DFT results

formula	case	functional	remark	mean bond length of Cl bound to 1 cation (at the face with the lower vacuum level) [Å]	mean Bader charge of Cl bound to 1 cation (at the face with the lower vacuum level) [e]	⟨M–O⟩ bond length of 3-coordinated O at the lower-vacuum-level termination [angstrom]	avg. O Bader charge (bound to 3 cations, lower-E_vac face) [e]	⟨d(OH–cation)⟩ for OH shared by 2 cations (lower-vacuum-level surface) [angstrom]	mean net charge per OH from Bader analysis (bound to 2 cations, lower-vacuum-level face) [e]
m-Hf0.5Zr0.5O2 (011) slab in vacuum (P21/c, 8 cation layers)	Hf/Zr in alternate layers, double-sided adsorption, 1 HCl per side, cell area 38 Å²	r²SCAN+rVV10	not checked against measurements; sensitive to the arrangement of H	2.38	-0.68	2.10	-1.31	2.17	-0.68